Simulation summary

Task: estimate the HSE06+D3(BJ) result for an S vacancy near the interface between amorphous HfO2 and monolayer MoS2, HfO2 on top (monolayer MoS2 side of interface 2, 1.5 Å in, site with 3 Mo neighbours) (remark: one site in one model).
Answer: net spin moment, q = +1 1 Bohr magnetons, smallest Mo-Mo interatomic distance across the vacant site (charge state +1) 3.18 Å and max. Hirshfeld spin per atom (Mo, q = +1) 0.25 Bohr magnetons

Q: What does HSE06 give for oxygen vacancy with incorporated nitrogen near the interface between amorphous HfO2 and the amorphous In3GaZn2O8 beneath it (6.4 Å from interface 1 on the amorphous In3GaZn2O8 side) (remark: one site in one model)?
A: The net spin moment, q = 0 is 1 Bohr magnetons, the shortest bond length of the N atom, to Ga, charge state 0 is 1.881 Å, the intrinsic atomic orbital (IAO) partial charge of N in charge state 0 is -0.70 e and the max. Hirshfeld spin per atom (N, q = 0) is 0.76 Bohr magnetons.

Q: What does HSE06 give for an O vacancy with added H near the interface of HfO2/SiO2 on Si0.75Ge0.25(001) strained to Si (in amorphous SiO2 on top of Si0.75Ge0.25(001), 0.1 Å away from their boundary, interface 1) (remark: one site in one model)?
A: The net spin moment, q = +1 is 0.00 Bohr magnetons, the shortest bond length of the H atom, to Si, charge state +1 is 1.67 Å and the intrinsic atomic orbital (IAO) partial charge of H in charge state +1 is -0.18 e.

Task: estimate the HSE06 result for substitutional defect Co_Te in an unsupported 2H-MoTe2 sheet one monolayer thick (remark: such sites, shapes and spins missed their lab check).
Answer: total spin magnetisation (q = +1) 2 Bohr magnetons, d(Co–Mo) to the nearest neighbour at q = +1 2.63 Å, Bader charge of Co for the defect in charge state +1 0.16 e, d(Co–Mo) to the nearest neighbour at q = 0 2.55 Å, Bader charge of Co for the defect in charge state 0 0.17 e and total spin magnetisation (q = -1) 4 Bohr magnetons